- Ruddlesden-Popper dibarium stannate [No. 139], (001)-plane biaxial strain: +1.6%, cell clamped out of plane: HSE computed smallest direct gap 4.485 eV
- monoclinic K₂HfF₄BrCl [No. 8], at 1.5 GPa: N12-SX computed smallest direct gap 6.721 eV
- Y2ScInN4 [P4mm]: HSE computed smallest direct gap 1.456 eV
- InTaO4 [C2/m]: DD-PBE0 computed smallest direct gap 6.524 eV